Computed values

DFT-PBEsol run on V5S8 (space group C2/m) finished: magnetic moment per atom = 0.1 μ_B/atom
DFT (LDA) run on half-Heusler MnRhSb(110), 10.6 Å film finished: magnetic moment per atom = 1.2 μ_B/atom
DFT-PBEsol run on Eu2Rh2Al8Si3Ge (space group I4mm) finished: magnetic moment per atom = 0.9 μ_B/atom
DFT-r2SCAN run on Ba2EuO6Re(110) (space group Fm-3m), 6.0 Å film (remark: not the ground state) finished: magnetic moment per atom = 0.8 μ_B/atom
DFT-PBEsol run on Co4Ni (space group C2/m) finished: magnetic moment per atom = 1.4 μ_B/atom
GAM run on CuNi2Ru (space group R3m) (remark: doubtful) finished: magnetic moment per atom = 0.4 μ_B/atom
LAK run on CdI2-type vanadium(II) bromide (space group P-3m1), 2D slab, 2 layers (remark: not the ground state) finished: magnetic moment per atom = 1.0 μ_B/atom
DFT-HSE06 run on In3Ru, (100) thin film, about 10 Å thick, with Tl for the outermost In finished: magnetic moment per atom = 0.2 μ_B/atom